- C12H13F3N2O5 (P1): r2SCAN+rVV10 electron density of states mass 5.5 m_e, effective density of conduction states at 300 K 3.2e+20 per cm³, distance to the next conduction band 0.16 eV, hole mass 14 m_e, hole density of states mass 13 m_e, effective density of valence states at 300 K 1.1e+21 per cm³
- monoclinic AgSnAsTe<sub>3</sub> (P2<sub>1</sub>/m, no. 11): HSE06 computed least direct gap 0.92 eV, computed band gap with spin-orbit coupling 0.57 eV, computed least direct gap with spin-orbit coupling 0.86 eV
- monoclinic Mg<sub>4</sub>Pd<sub>4</sub>Si<sub>3</sub> (C2/c, no. 15): r2SCAN mean Bader basin volume (Mg) 6.2 Å³, mean Bader basin volume (Pd) 25.2 Å³, mean Bader basin volume (Si) 18.9 Å³
- monoclinic Gd(C<sub>2</sub>O<sub>4</sub>)Cl·3H<sub>2</sub>O (P2<sub>1</sub>/c, no. 14): r2SCAN+rVV10 electrons per atom (filled shells, C 2p) 1.9, band centre from the valence band top (filled shells, C 2p) -6.26 eV, electrons per atom (filled shells, O 2p) 4.8, band centre from the valence band top (filled shells, O 2p) -3.48 eV, electrons per atom (filled shells, Cl 3p) 5.6, band centre from the valence band top (filled shells, Cl 3p) -0.95 eV